First-principles data

In experiments on SrO (Fm-3m), the band gap is 5.8 eV. We ran GW (G0W0 from PBE) on rock-salt strontium oxide in Fm-3m and found that its theoretical band gap is 4.9 eV.